orthorhombic SnSe (Pnma) was studied in r2SCANh, where its calculated band gap equals 1.27 eV. Experimentally, it has a band gap of 0.9 eV (orthorhombic).
Within PBEsol, Ru$_{2}$Ni$_{6}$Si$_{3}$Ge (Pm) (+1% equibiaxial strain in (100)) is found to have a D(E) averaged from about 0.4 eV below to about 0.4 eV above E$_{F}$ of 0.612 states/eV per atom, a strain energy of 1.808 meV per atom and a half-trace of the in-plane stress tensor (compression negative) of 2.382 GPa.
Cu9Cd2Ge (P4/mmm) was studied in r2SCAN, where its B$_{0}$ equals 133 GPa.
Within HSE06+D3(BJ), TiBrI$_{2}$ (Ama2) (+3% [010] uniaxial strain) (remark: doubtful) is found to have a calculated band gap of 0.83 eV.